First-principles data

- a shorted capacitor of tetragonal (P4mm) BaTiO3 (001) between Rh-ended RhAl(001) electrodes, 17 cation planes thick, ending in TiO2, CsCl-type RhAl strained to fit the film, abrupt single-domain model, at the interface that the polarization points away from: r²SCAN+rVV10 (remark: not checked against measurements; the electrode is strained by up to 5.7%) 2D density of O(film)···Rh(electrode) close contacts 12.7 per nm², shortest contact distance between film O and electrode Rh atoms 2.09 angstrom, average O–Rh contact length (O in the film, Rh in the electrode) 2.09 angstrom, 2D density of Ti(film)···Rh(electrode) close contacts 25.4 per nm², shortest contact distance between film Ti and electrode Rh atoms 2.94 angstrom, average Ti–Rh contact length (Ti in the film, Rh in the electrode) 2.94 angstrom
- RhAl(001)/PbTiO3(001)/RhAl(001) capacitor (P4mm film, Rh-terminated electrodes) under short-circuit boundary conditions, 16 cation planes thick, ending in TiO2 below and PbO above, CsCl-type RhAl strained to fit the film, abrupt single-domain model, polarized away from the top interface, at the interface that the polarization points toward: r²SCAN+rVV10 (remark: not checked against measurements; the electrode is strained by up to 7.8%) 2D density of O(film)···Rh(electrode) close contacts 13.3 per nm², shortest contact distance between film O and electrode Rh atoms 2.15 angstrom, average O–Rh contact length (O in the film, Rh in the electrode) 2.15 angstrom, 2D density of Ti(film)···Rh(electrode) close contacts 26.6 per nm², shortest contact distance between film Ti and electrode Rh atoms 2.72 angstrom, average Ti–Rh contact length (Ti in the film, Rh in the electrode) 2.73 angstrom